First-principles data

Calculations on the rearranged defect that replaces one Al with Cl in orthorhombic Al₆Re (Cmcm) with RPBE (remark: not checked against measurements) yield a formation energy relative to that of off-center Cl on Al's site, at the 8f Al site of -0.28 eV.